1. tetragonal Ta2FeRh (P4/mmm, no. 123): r²SCAN Drude plasma energy ħΩ_p 4.15 eV, Fermi velocity v_F (rms) 3.14 ×10⁵ m/s, ρ_0λ product 10.1 ×10⁻¹⁶ Ω m², smallest principal plasma frequency 2.52 eV, highest plasma frequency ω_p in any direction 4.76 eV, electrical resistivity times electron mean free path (ρ·λ) for transport along the best axis 7.72 ×10⁻¹⁶ Ω m²
2. orthorhombic CaLuGaO4 (Pnma, no. 62): r²SCAN energy separation between the two highest valence bands 0.01 eV
3. monoclinic V4O9 (C2/m, no. 12): r²SCAN+U elastic stiffness C46 -1.0 GPa
4. vacancy-ordered double perovskite Tl2ZrCl6 (Fm-3m): r²SCAN+rVV10 average Bader volume of Tl 30.6 Å³, average Bader volume of Zr 11.4 Å³, average Bader volume of Cl 28.6 Å³
5. tetragonal Ga2AlSb3 (I-4m2, no. 119): r²SCAN+rVV10 theoretical E_gap 0.8 eV
6. STAS (Sr3Al3TaSi2O14): GW (G0W0@r²SCAN) theoretical min. direct gap 7.58 eV, quasi-particle pole strength at the valence band top 0.78, quasiparticle renormalization factor Z at the CBM 0.83, theoretical E_g^SOC 7.48 eV, theoretical minimum direct band gap with spin-orbit coupling 7.53 eV
7. rhombohedral Ba7Ca2Mn3V2O20 (R-3m, no. 166): r²SCAN+U effective mass of conduction electrons within the a–b plane 5.7 m_0
8. monoclinic AgZnGaTe3 (Cm, no. 8): r²SCAN+rVV10 electron effective mass m_e* along the b direction 0.085 m_0, effective mass of electrons at an angle of 22° to the crystallographic c axis 0.12 m_0, effective mass of electrons at an angle of 22° to the normal of the (100) plane 0.15 m_0